{"formula": "In0.8125Ga0.1875As0.75P0.25–In0.6875Ga0.3125As0.5P0.5 heterointerface, strained to InP (001)", "xc": "HSE06+SOC", "conduction band step from the first layer to the second layer [eV]": 0.153, "valence band step from the second layer to the first layer [eV]": 0.125, "calculated E_g(first layer) [eV]": 0.668, "calculated E_g(second layer) [eV]": 0.945}
{"formula": "cubic CoAl(100) on a cubic Ge(100) substrate, lattice match 3", "xc": "r²SCAN+rVV10 with HSE06 band edges", "remark": "this method failed a lab check: a barrier's change between two metals on one substrate", "n-SBH [eV]": 0.443, "p-SBH [eV]": 0.228}
{"formula": "cubic FeCo(110) on a rhombohedral SrCN2(01-12) substrate", "xc": "r²SCAN+rVV10", "remark": "this method failed a lab check: work of separation", "W_sep [J m-2]": 0.676}
{"formula": "orthorhombic Ca2SiO4(110) on a hexagonal BaAgSb(10-12) substrate", "xc": "r²SCAN+rVV10", "W_sep [J m-2]": 0.954, "minimum interfacial distance [Å]": 2.48, "interface dipole (ID) [eV]": -2.88}